Calculated properties

r2SCAN+rVV10 gives the reaction Ru(tmm)(CO)3 → Ru(tmm)(CO)2* + CO (Ru(tmm)(CO)3 = tricarbonyl(trimethylenemethane)ruthenium) on amorphous Al₂O₃ with 7.2×10¹⁴ OH/cm² (1.11 nm² surface unit cell) (remark: one patch of a glass that a learned potential made; the slab has a lower form) a final-state (FS) bond length of the new Ru–O bond of 2.21 Å.

r2SCAN+rVV10 gives the reaction O-H* + Ru(EtCp)(dmpd) → O-Ru(EtCp)* + Hdmpd (Ru(EtCp)(dmpd) = (2,4-dimethylpentadienyl)(ethylcyclopentadienyl)ruthenium) on native copper oxide modeled as Cu₂O(100) with 5.6 bridging OH nm⁻² (1.43 nm² surface unit cell) a final-state (FS) bond length of the new Ru–O bond of 1.96 Å.

r2SCAN+rVV10 predicts that the reaction O-H* + RuCp2 → O-Ru(C5H5)* + CpH (RuCp2 = bis(cyclopentadienyl)ruthenium) on wurtzite CoO(0001) with 5.7 bridging OH per nm² (a model of cobalt's native oxide) (1.40 nm² cell) has a final-state (FS) bond length of the new Ru–O bond of 2.00 Å.

r2SCAN+rVV10 gives the reaction O-H* + Ru(EtCp)2 → O-Ru(EtCp)* + EtCpH (Ru(EtCp)2 = bis(ethylcyclopentadienyl)ruthenium) on amorphous HfO₂ with 6.7×10¹⁴ OH/cm² (1.19 nm² surface unit cell) (remark: one patch of a glass that a learned potential made) a final-state (FS) bond length of the new Ru–O bond of 2.19 Å.